F on O's site in amorphous In-Ga-Zn oxide (In:Ga:Zn = 2:1:2), at an O site originally bonded to Ga at 1.90 Å, In at 2.04 Å, In at 2.11 Å / HSE06 (relaxed in HSE06) (remark: a learned potential made the glass; not checked against measurements; one site in one model; one of its charges may have a lower form) / transition level below conduction band (+1/-1) -0.91 eV
tungstenite (WS2) (P6_3/mmc), Ta in an interstitial position (Ta_i) / DFT-HSE06 (remark: a lower state may be missing; spin-orbit coupling matters here, and is left out; less sure for a partly filled d or f shell; a charge may not be stable; this method missed its lab check) / transition level below conduction band (0/-1) 0.09 eV
H_i defect in amorphous In-Sn oxide, cation ratio In:Sn = 9:1, sample mean / DFT-r2SCAN (remark: a learned potential made the glass; not checked against measurements; the RPA puts such levels lower in energy) / transition level below conduction band (+1/-1, between each charge's most stable site, counting only the hydride at -1) -1.58 eV
amorphous indium gallium tin oxide (In:Ga:Sn = 4:1:1 in atomic ratio) with interstitial hydrogen, N = 155 atoms, sample 6 / DFT-HSE06 (remark: a learned potential made the glass; not checked against measurements; the RPA puts such levels lower in energy) / transition level below conduction band (+1/-1, between each charge's most stable site, counting only the hydride at -1) -1.42 eV / transition level below conduction band (+1/-1, between each charge's most stable site) -0.80 eV
an O vacancy in amorphous In2O3 (in cells of 150 atoms), mean over sites / HISS (remark: a learned potential made the glass; not checked against measurements; leaves out sites that trap nothing, so probably too deep for the whole film; some of its traps are shallow in r2SCAN, and may ionise in a larger cell) / transition level below conduction band (+2/0) -0.68 eV / transition level below conduction band (+2/0, after any downhill hop at each charge) -0.82 eV
Cl occupying the oxygen site in a-InGaZnO4, first shell of the O site before the defect is introduced: Ga at 1.83 Å, Zn at 1.93 and 1.96 Å / HSE06 (relaxed in HSE06) (remark: a learned potential made the glass; not checked against measurements; one site in one model; one of its charges may have a lower form; includes a lasting rearrangement of the glass) / transition level below conduction band (+1/-1) -1.49 eV
O_i defect in amorphous Ga-Zn oxide, cation ratio Ga:Zn = 1:2, at a site where it rests at charge 0 as a peroxide ion, with O bonded to Zn at 1.97 Å, Zn at 2.04 Å, Zn at 2.20 Å, and O bonded to Zn at 2.01 Å, Ga at 2.20 Å, Zn at 2.50 Å / DFT-r2SCAN (remark: a learned potential made the glass; not checked against measurements, and a related check on crystals missed; a single hole may be bound too weakly; one site in one model) / transition level below conduction band (-1/-2) 1.13 eV / transition level above valence band (-1/-2) 0.41 eV
interstitial O in amorphous In-Ga-Zn oxide (In:Ga:Zn = 3:1:1), at a site where it rests at charge 0 as a peroxide ion, with O bonded to In at 2.23 Å, In at 2.26 Å, and O bonded to In at 2.08 Å, Ga at 2.14 Å / HISS (remark: a learned potential made the glass; not checked against measurements, and a related check on crystals missed; one site in one model; includes a lasting rearrangement of the glass) / transition level below conduction band (0/-2) 0.82 eV
interstitial H in amorphous In-Al-Zn oxide (In:Al:Zn = 3:1:2), mean over samples / DFT-r2SCAN (remark: a learned potential made the glass; not checked against measurements; the RPA puts such levels lower in energy) / transition level below conduction band (+1/-1, between each charge's most stable site, counting only the hydride at -1) -1.06 eV
an O vacancy holding one H in amorphous In-Sn oxide (In:Sn = 1:1), mean over sites / DD-PBE0 (remark: a learned potential made the glass; not checked against measurements; some of its traps are shallow in r2SCAN, and may ionise in a larger cell; leaves out sites that trap nothing; at some sites another trap is over 1 eV lower) / transition level below conduction band (+1/-1) -0.54 eV / transition level below conduction band (+1/-1, after any downhill hop at each charge) -0.92 eV
rhombohedral MoS2, Re dopant on a Mo site (ReMo) / DD-RSH-CAM (remark: spin-orbit coupling matters here, and is left out; less sure for a partly filled d or f shell; a less sure level) / transition level below conduction band (+1/0) 0.36 eV
alpha-Si3N4 (P31c), Re dopant on a Si site (ReSi), Wyckoff 6c, CN = 4 (N), d_avg = 1.74 Å / DD-RSH-CAM (remark: spin-orbit coupling matters here, and is left out; less sure for a partly filled d or f shell; an unsure finite-size correction; the carriers may be the host's own; a charge may not be stable) / transition level below conduction band (-4/-5) 0.56 eV
chlorine substituting for oxygen in amorphous gallium zinc oxide with Ga:Zn = 1:1, O site, originally CN = 3 with r(O–Ga) = 1.84, 1.89 Å and r(O–Zn) = 1.91 Å / DFT-HSE06 (remark: a learned potential made the glass; not checked against measurements; one site in one model; one of its charges may have a lower form; includes a lasting rearrangement of the glass) / transition level below conduction band (+1/-1) 0.06 eV
H_i defect in amorphous In-Hf oxide, cation ratio In:Hf = 5:1, mean across sites / DFT-HSE06 (remark: a learned potential made the glass; not checked against measurements; the RPA puts such levels lower in energy) / transition level below conduction band (+1/-1, counting only the hydride at -1) -0.89 eV
O_i defect in amorphous Ga-Zn oxide, cation ratio Ga:Zn = 2:1, at a site where it rests at charge 0 as a peroxide ion, with O bonded to Ga at 1.90 Å, and O bonded to Zn at 2.05 Å, Zn at 2.08 Å, Ga at 2.19 Å / HSE06 (relaxed in HSE06) (remark: a learned potential made the glass; not checked against measurements, and a related check on crystals missed; one site in one model; includes a lasting rearrangement of the glass) / transition level below conduction band (0/-1) 1.07 eV / transition level below conduction band (-1/-2) 1.55 eV / transition level above valence band (0/-2) 1.92 eV / transition level above valence band (0/-1) 2.16 eV / transition level above valence band (-1/-2) 1.68 eV
amorphous indium gallium zinc oxide (In:Ga:Zn = 4:2:3 in atomic ratio) with interstitial oxygen, at a site where it rests at charge 0 as a peroxide ion, with O bonded to In at 2.14 Å, In at 2.25 Å, In at 2.34 Å, and O bonded to In at 2.15 Å / DFT-r2SCAN (remark: a learned potential made the glass; not checked against measurements, and a related check on crystals missed; the RPA puts such levels lower in energy; one site in one model; includes a lasting rearrangement of the glass) / transition level below conduction band (0/-2) 0.44 eV